Within MACE-MPA-0 (machine-learned potential), ordered Cd₀.₅Hg₀.₂₅Zn₀.₂₅S (P3m1) is found to have a volume of 24.9 Å³ per atom. Within r2SCAN meta-GGA, ordered YIn₁.₅Ga₁.₅As₄ (P3m1) (remark: without LO-TO splitting) is found to have a highest zone-center phonon of 270 cm⁻¹. Within RPA@r2SCAN, AlPtS₂ (R3̄m) is found to have a formation energy of -0.73 eV per atom. Within HISS, Hg2Cd3S4Se (R3m) (+3% biaxial strain in the (0001) plane) is found to have a calculated band gap of 1.16 eV. Within DFT (PBEsol), ordered MgSn₀.₅Ge₀.₅As₂ (I4̄) is found to have a volume of 26.1 Å³ per atom. ordered GeS₀.₂Se₀.₄Te₀.₄ (R3m) was studied in PET-OMAD-S (machine-learned potential) (remark: without LO-TO splitting), where its highest zone-center phonon equals 233 cm⁻¹. Within HSE06 hybrid DFT, ordered AlP₀.₇₅Sb₀.₂₅ (Amm2) is found to have a volume of 22.5 Å³ per atom. Within r2SCAN meta-GGA, SrHfAu₂ (P4/mmm) (on the lattice of SrHfPd2) (remark: doubtful) is found to have a mean Fermi velocity of 4.242 10⁵ m/s.